Within DFT-r2SCAN, MoFe3Al6Si2 (P4/nmm) is found to have a shear modulus of 126.1 GPa and a Young's modulus of 292 GPa.

Within DFT-r2SCAN, Y2Si5 (Pmmn) is found to have an energy of formation of -0.41 eV per atom.

MgPtMoO6 (P2/c) was studied in DFT-r2SCAN, where its energy of formation equals -1.80 eV per atom.

Within DFT-r2SCAN, Pb2MgIrO6 (C2/m) is found to have a density of 9.68 g/cm³ and a cohesive energy of 4.59 eV/atom.

Ti2VFe (Fm-3m) was studied in DFT-PBEsol, where its volume equals 13.6 Å³ per atom.

Within r2SCAN+U, Li5Cu3Mn4O12 (C2/m) is found to have a shear modulus of 70 GPa and a Young's modulus of 177 GPa.

ZrSbAs (P2/m) was studied in r2SCAN+rVV10, where its density equals 6.61 g/cm³, its energy above competing phases equals 75 meV/atom, its cohesive energy equals 4.77 eV/atom and its states at Fermi level equals 0.36 per eV per atom.

Within DFT-r2SCAN, HfMo2O6 (P21/c) is found to have a volume of 11.4 Å³ per atom.

Within DFT-r2SCAN, pentaniobium trisilicide (Nb5Si3) (I4/mcm) is found to have an energy of formation of -0.74 eV per atom. Experimentally, it has a formation enthalpy of -116 kcal/mol (298 K).

Rh(BF4)F2 (C2/m) was studied in DFT-r2SCAN, where its energy of formation equals -2.37 eV per atom.

MoFeSi (Pnma) was studied in DFT-r2SCAN, where its density equals 7.63 g/cm³, its energy above competing phases equals 31 meV/atom, its cohesive energy equals 5.29 eV/atom and its states at Fermi level equals 0.52 per eV per atom.

Within DFT-r2SCAN, zeta-divanadium pentoxide is found to have an energy of formation of -2.46 eV per atom. Measurements on V2O5 (Pmmn) find a formation enthalpy of -1552 kJ/mol (298 K).